DFT results

Q: What does r2SCAN give for the (001) face of Ba5Sn4O13 (space group I4/mmm)?
A: The surface energy per unit area is 0.53 J/m2.

Task: estimate the r2SCAN result for MnCo7 (space group Fm-3m).
Answer: net spin moment 1.98 μ_B/atom

Task: estimate the r2SCAN result for ScAl19As20 (space group P-4).
Answer: net spin moment 0.00 μ_B/atom

Task: estimate the r2SCAN result for K3AuO2 (space group C2/c).
Answer: formation energy -1.13 eV atom⁻¹